Computed values

With DFT (PBEsol), we obtain for Al1 Fe2 V1 [Fm-3m, cubic] an energy of formation of -0.5 eV per atom.